First-principles data

## CdZn<sub>4</sub>Te<sub>5</sub> (space group I-4), neutral interstitial Te (Te<sub>i</sub>), 30-site supercell, all Δμ = 0 relative to the elemental phases
HSE results
remark: doubtful: it includes the strain energy of another functional's geometry
defect formation energy: 2.49 eV

## Ba3HfTi2O9 (space group Amm2), N substituting for O (next to 2 Ti), 11.1% N
r²SCAN results
remark: doubtful
largest spin moment on one atom: 0.601 μB

## CaRhP (space group P213), C substituting for P, 1 in 8
GGA-PBEsol results
substitution energy: 2.50 eV

## MgIrZn<sub>2</sub> (space group I4/mmm)
GGA-PBEsol results
volume: 14.2 Å³/atom